Calculated properties

Bi₂CrS₄ (C2/m, monoclinic) by DFT-r2SCAN => states at the Fermi level per eV per atom of its element (Bi 6s) 0.003, states at the Fermi level per eV per atom of its element (Bi 6p) 0.049, states at the Fermi level per eV per atom of its element (Cr 3d) 0.25, states at the Fermi level per eV per atom of its element (S 3p) 0.032
ScPd5Ag2 (I4/mmm) by DFT-r2SCAN => resistivity times mean free path along worst axis 21.9 ×10⁻¹⁶ Ω m²
Cr₂Ta₂O₁₁ (R3̄m, rhombohedral) by r2SCAN+rVV10 => mean Bader charge (Cr) 2.24 e, mean Bader charge (Ta) 3.11 e, mean Bader charge (O) -0.97 e
La₂InO₂ (I4/mmm, tetragonal) by DFT-r2SCAN => distance to the next valence band of its spin 0.28 eV
ZrCoAs2 (P4/nmm) by DFT-r2SCAN => volume 16.3 Å³/atom
CaAu₃Si (P4/nmm, tetragonal) by DFT-r2SCAN => colour CIELAB (L*) 81, colour CIELAB (a*) 3, colour CIELAB (b*) 5, colour CIELAB (C*) 5
Hf₃Mo₂Ga₃ (P6₃/mcm, hexagonal) by DFT-r2SCAN => field gradient Vzz (Hf) -12.6 ×10²¹ V/m², field gradient's asymmetry (Hf) 0.42, quadrupole coupling size (Hf) 1025 MHz, highest NQR line (Hf) 216 MHz, field gradient Vzz (Mo) -7.62 ×10²¹ V/m², field gradient's asymmetry (Mo) 0.00
BiP₄O₁₂ (C2/c, monoclinic) by DFT-r2SCAN => field gradient Vzz (Bi) -8.35 ×10²¹ V/m², field gradient's asymmetry (Bi) 0.60, quadrupole coupling size (Bi) 85.2 MHz, highest NQR line (Bi) 13.8 MHz
Ag₁₂Au₃Ga (P4/mmm, tetragonal) by DFT-r2SCAN => electrons per atom (filled shells, Ga 4p) 2.6, band centre from the Fermi level (filled shells, Ga 4p) -3.40 eV
Na₃ZnF₆ (P2₁/c, monoclinic) by DFT-HSE06 => calculated least direct gap 1.30 eV
C12H8AgAsF6N4S (P-1) by r2SCAN+rVV10 => mean Bader basin volume (F) 14.9 Å³
Th₂FeB₁₀ (Pbam, orthorhombic) by DFT-r2SCAN => field gradient Vzz (Th) 11.4 ×10²¹ V/m², field gradient's asymmetry (Th) 0.30, quadrupole coupling size (Th) 860 MHz, highest NQR line (Th) 254 MHz, field gradient Vzz (Fe) 2.67 ×10²¹ V/m², field gradient's asymmetry (Fe) 0.53